{"formula": "CuS₂ contact to SiGe(110)", "xc": "r²SCAN", "areal energy density of the interface [J m-2]": -0.26}
{"formula": "YCu₅ contact to diamond(100)", "xc": "r²SCAN", "areal energy density of the interface [J m-2]": 3.38}
{"formula": "Zr₃Cu₄Si₂ contact to c-BN(001)", "xc": "r²SCAN", "areal energy density of the interface [J m-2]": 3.92}
{"formula": "V₃Pt contact to Ge(100)", "xc": "r²SCAN", "areal energy density of the interface [J m-2]": 1.05}
{"formula": "Ta₂Si contact to InAlP₂(001)", "xc": "r²SCAN", "areal energy density of the interface [J m-2]": 1.03}
{"formula": "ScCo contact to F-terminated diamond(110)", "xc": "r²SCAN", "areal energy density of the interface [J m-2]": -9.81}
{"formula": "VSi2 on 6H-SiC(0001)", "xc": "r²SCAN", "areal energy density of the interface [J m-2]": 2.46}
{"formula": "MgLa on diamond(001)", "xc": "r²SCAN", "areal energy density of the interface [J m-2]": 3.11}
{"formula": "PtGe on Ge(110)", "xc": "r²SCAN", "areal energy density of the interface [J m-2]": 0.67}
{"formula": "ZrNi₂Si₂ contact to GaSb(110)", "xc": "r²SCAN", "areal energy density of the interface [J m-2]": 1.10}
{"formula": "ZrSi₂ contact to Si(110), with segregated W", "xc": "r²SCAN", "areal energy density of the interface [J m-2]": 1.26}
{"formula": "VPt₂ contact to AlGaN₂(101̄0)", "xc": "r²SCAN", "areal energy density of the interface [J m-2]": 1.99}
{"formula": "SrSi contact to H-terminated diamond(110)", "xc": "r²SCAN", "areal energy density of the interface [J m-2]": -0.18}
{"formula": "Pd₅B₂ contact to InGaP₂(001)", "xc": "r²SCAN", "areal energy density of the interface [J m-2]": 0.49}
{"formula": "OsB₂ contact to 4H-SiC(0001̄)", "xc": "r²SCAN", "areal energy density of the interface [J m-2]": 1.75}
{"formula": "Ti₂AlN contact to Si(110)", "xc": "r²SCAN", "areal energy density of the interface [J m-2]": -0.55}
{"formula": "Au3Cu on InAlP2(001)", "xc": "r²SCAN", "areal energy density of the interface [J m-2]": 0.48}
{"formula": "Ni₃Si contact to diamond(100)", "xc": "r²SCAN", "areal energy density of the interface [J m-2]": 3.49}
{"formula": "Ti₂Cu₃ contact to AlN(101̄0)", "xc": "r²SCAN", "areal energy density of the interface [J m-2]": 1.79}
{"formula": "TaB contact to 3C-SiC(110)", "xc": "r²SCAN", "areal energy density of the interface [J m-2]": 2.94}
{"formula": "ErGa₂ contact to Si(100)", "xc": "r²SCAN", "areal energy density of the interface [J m-2]": 0.79}
{"formula": "NbB₂ contact to β-Ga₂O₃(001)", "xc": "r²SCAN", "areal energy density of the interface [J m-2]": 1.99}
{"formula": "Ti₂Ga₃ contact to InGaP₂(110)", "xc": "r²SCAN", "areal energy density of the interface [J m-2]": 0.73}
{"formula": "HfSi₂ contact to β-Ga₂O₃(001)", "xc": "r²SCAN", "areal energy density of the interface [J m-2]": -0.93}
{"formula": "HfGe contact to BeTe(001)", "xc": "r²SCAN", "areal energy density of the interface [J m-2]": 1.07}
{"formula": "NbCrN contact to InGaP₂(110)", "xc": "r²SCAN", "areal energy density of the interface [J m-2]": 0.42}
{"formula": "Mo₃Si contact to Si(111), with segregated Au", "xc": "r²SCAN", "areal energy density of the interface [J m-2]": 1.15}
{"formula": "GdSi contact to AlN(101̄0)", "xc": "r²SCAN", "areal energy density of the interface [J m-2]": 1.60}
{"formula": "Au contact to AlAs(110)", "xc": "r²SCAN", "areal energy density of the interface [J m-2]": 0.57}
{"formula": "YH₂ contact to GaN(0001̄)", "xc": "r²SCAN", "areal energy density of the interface [J m-2]": 0.37}
{"formula": "MoSi₂ contact to Si(110), with segregated Zr", "xc": "r²SCAN", "areal energy density of the interface [J m-2]": 1.12}
{"formula": "ErSi on 3C-SiC(001)", "xc": "r²SCAN", "areal energy density of the interface [J m-2]": 1.94}